First-principles data

| compound | symmetry | theory | result |
|---|---|---|---|
| NaGdS2 | R-3m | revPBE0 | largest spin moment on one atom 6.857 μB |
| AgSbTe | Pnma | r2SCAN | bulk modulus 39 GPa |